DFT results

According to r²SCAN with hybrid band edges, GaN with an a-Sc$_{2}$Si$_{2}$O$_{7}$ overlayer (remark: a learned potential made the glass) has a hole barrier height of 1.58 eV.
At the r²SCAN with hybrid band edges level, 4H-SiC with an a-Si$_{0.5}$Y$_{0.5}$O$_{1.27}$N$_{0.32}$ overlayer (remark: a learned potential made the glass) shows a hole barrier height of 1.15 eV.
According to r²SCAN with HSE06 band edges, the a-HfO$_{2}$/HfSb interface (remark: a learned potential made the glass; doubtful) has a Schottky barrier to the valence band of 4.16 eV.
According to r²SCAN with hybrid band edges, amorphous Si0.6Al0.4O1.54N0.17 on GaN (remark: a learned potential made the glass) has a hole barrier height of 0.775 eV.
According to r²SCAN with HSE06 band edges, the a-ZrO$_{2}$/PtSi$_{3}$ interface (remark: a learned potential made the glass; doubtful) has a Schottky barrier to the valence band of 4.03 eV.
At the r²SCAN with HSE06 band edges level, the a-Al$_{2}$O$_{3}$/Au$_{3}$Hf interface (remark: a learned potential made the glass; doubtful) shows a Schottky barrier to the valence band of 4.01 eV.
At the r²SCAN with HSE06 band edges level, Pt3Au on amorphous SiO2 (remark: a learned potential made the glass; doubtful) shows a Schottky barrier to the valence band of 4.12 eV.
According to r²SCAN with hybrid band edges, amorphous Er0.6Sr0.4O1.3 on GaN (remark: a learned potential made the glass; 4f levels left out) has a hole barrier height of 0.662 eV.